an isolated slab with 6 metal-atom layers built from bulk P42/nmc ZrO2 in the (001) orientation (indexing cell 3.6 × 3.6 × 5.2 Å, biaxial strain: -3%, adsorbates: none) was studied in PBEsol on r²SCAN+rVV10 geometries (remark: not checked against measurements), where its specific surface energy (mean of both faces, relative to the equally strained crystal) equals 1.28 J/m², its energy above the unstrained bulk P21/c phase equals 495.0 meV per cation, its energy of the corresponding bulk at the same strain with respect to unstrained monoclinic (P21/c) bulk equals 170.9 meV per cation and its magnitude of the vacuum-level step across the film equals 0.00 eV.
a free-standing (010) film of 5 cation layers cut from non-polar orthorhombic (Pbcn) Hf0.5Zr0.5O2 (indexed on a 4.9 × 5.7 × 5.2 Å cell, Hf and Zr in alternate planes, bare) was studied in one-shot HSE06 on r²SCAN+rVV10 orbitals and geometries (remark: not checked against measurements), where its specific surface energy (mean of both faces) equals 1.30 J/m², its ΔE_tot w.r.t. the bulk P21/c phase equals 501.2 meV per cation and its ΔE_bulk of the parent phase relative to the m-phase (P21/c) equals 82.2 meV per cation.
Within r²SCAN on r²SCAN+rVV10 geometries, a freestanding polar orthorhombic (Pmn2_1) HfO2 (100) slab with 3 cation layers (indices defined for lattice constants 3.4, 5.1, 3.8 Å, nothing adsorbed) (remark: not checked against measurements; it may have no barrier to the lower form; only metastable) is found to have a specific surface energy (mean of both faces) of 2.13 J/m², a ΔE_tot w.r.t. the bulk P21/c phase of 1848.5 meV per cation and a magnitude of the vacuum-level step across the film of 0.00 eV.
a free-standing slab model of the anatase (I41/amd) TiO2 (001) surface containing 6 cation layers (under +2% biaxial strain, clean surfaces) was studied in LDA on r²SCAN+rVV10 geometries (remark: not checked against measurements), where its specific surface energy (mean of both faces, relative to the equally strained crystal) equals 1.36 J/m² and its magnitude of the vacuum-level step across the film equals 0.00 eV.